MnZnS$_{2}$ [P$\bar{4}$m2], in the unit cell of MnZnSe$_{2}$
functional: r2SCAN meta-GGA
calculated band gap: 2.0 eV

CuAl$_{2}$AsTe$_{2}$ [I$\bar{4}$m2]
functional: DD-r2SCANH
calculated band gap: 1.9 eV